Computed values

| Compound | Symmetry | Case | Method | Result |
|---|---|---|---|---|
| GaInNAs | Pmn21, no. 31 | - | r2SCAN | lowest ω_opt(Γ) (< 0 if imaginary) 76.17 cm⁻¹ |
| InGa5Sb4As2 | P1 | - | PET-OMat-S (machine-learned potential) | lowest ω_opt(Γ) (< 0 if imaginary) 40.13 cm⁻¹ |
| BaCaAs12 | Pm, no. 6 | - | PET-OMat-S (machine-learned potential) | lowest ω_opt(Γ) (< 0 if imaginary) -29.29 cm⁻¹ |
| SrPtTeO6 | P312, no. 149 | -3% biaxial strain parallel to (0001) | r2SCAN | lowest ω_opt(Γ) (< 0 if imaginary) 125.0 cm⁻¹; direction-averaged optical dielectric constant 3.930; static refractive index n(0) averaged over directions 1.982; refractive index difference n_e − n_o -0.331 |